Calculated properties

Mg3TeO6 (space group R3) | r2SCAN, harmonic | lowest zone-center optical phonon frequency from r2SCAN (imaginary modes shown as negative): 224 cm⁻¹ | highest zone-centre mode frequency from r²SCAN, neglecting LO–TO splitting: 719 cm⁻¹ | lowest r2SCAN vibrational frequency among modes that double the unit cell (negative for an imaginary mode): 116 cm⁻¹ | frequency of the most unstable phonon mode from r2SCAN (negative, or 0 if all modes are stable): 0 cm⁻¹ | highest r2SCAN phonon frequency: 771 cm⁻¹ | mean vibrational frequency from the r²SCAN functional: 411 cm⁻¹
Mg2Ag3 (space group I4/mmm), (110) surface | r2SCAN (remark: on (110), next to Ag and Mg) | ΔE‡_diss from H2(g) (r²SCAN): 0.759 eV | TS energy for H2 bond scission calculated with the r2SCAN meta-GGA: 0.76 eV
Gd2Si2O7 (space group P21/c), interstitial Se | r2SCAN (remark: for that concentration alone) | binding energy for single-Se insertion: -3.94 eV
HfZr3O (space group Pm-3m) | r2SCAN+rVV10 | net magnetic moment μ: 0.00 μ_B/atom
AgZnGaS3 (space group C222_1) | r2SCAN | density ρ: 4.51 g cm⁻³ | ΔE vs. competing phases: 15 meV/atom | energy of cohesion: 3.41 eV per atom
BaNi2Sb2 (space group C2/m) | r2SCAN | bulk modulus B_0: 53 GPa
NaSi (space group C2/c) | G₀W₀@r2SCAN | computed direct QP gap (G₀W₀+SOC): 2.13 eV | smallest vertical gap minus band gap by single-shot GW including spin-orbit effects: 0.08 eV
MnAu8 (space group I4/mmm) | r2SCAN | density ρ: 17.37 g cm⁻³ | ΔE vs. competing phases: 11 meV/atom | energy of cohesion: 3.50 eV per atom | Fermi-level density of states: 0.33 per eV per atom
CaPtZn (space group Imma) | r2SCAN+rVV10 | density ρ: 9.11 g cm⁻³ | energy of cohesion: 4.12 eV per atom | Fermi-level density of states: 0.427 per eV per atom
AlRuO4 (space group P2_1/c) | HSE06 | computed E_gap: 1.81 eV
1T-SiTe2, (10-11) slab | r2SCAN+D4 | surface energy per unit area: 0.18 J/m²
Ti2Pd9Bi (space group P4/mmm), (001) surface | RPA, on RPBE's structures | RPA adsorption energy of H: -0.50 eV